Calculated properties

When the bismuth–platinum complex (Bi$_{Si}$–Pt$_{Si}$) in diamond cubic Si (charge 0, spin 1/2, about Cs symmetry, nucleus: Bi with 3 Si at 2.62 to 2.63 Å and 1 Pt at 2.65 Å, part of the defect, 2.65 Å from the atom with the most spin) is calculated with r2SCAN on HSE06 geometries (remark: the ground state is unsure; the isotropic part lacks core polarization), the isotropic ²⁰⁹Bi hyperfine coupling a is 3747 MHz and the axial ²⁰⁹Bi hyperfine coupling b (A∥ = a + 2b) is 142 MHz.